Simulation summary

1. wurtzite CdSe (P63mc), Cd-site Pt: DFT-HSE06 r_min(Pt–Se), charge state q = +1 2.49 Å, Pt displacement from the ideal lattice site, charge state +1 0.03 Å, r_min(Pt–Se), charge state q = -1 2.45 Å, Pt displacement from the ideal lattice site, charge state -1 0.44 Å
2. cristobalite-like GeSe2 (I-42d), Ge-site Pt: DFT-HSE06 r_min(Pt–Se), charge state q = -2 2.44 Å, Pt displacement from the ideal lattice site, charge state -2 0.04 Å, r_min(Pt–Se), charge state q = -3 2.44 Å, Pt displacement from the ideal lattice site, charge state -3 0.62 Å, r_min(Pt–Se), charge state q = -4 2.45 Å, Pt displacement from the ideal lattice site, charge state -4 0.80 Å
3. ordered Mg0.25Zn0.75Se (P-43m), Zn-site Pt, an ordered alloy: DFT-HSE06 r_min(Pt–Se), charge state q = -2 2.41 Å, Pt displacement from the ideal lattice site, charge state -2 1.07 Å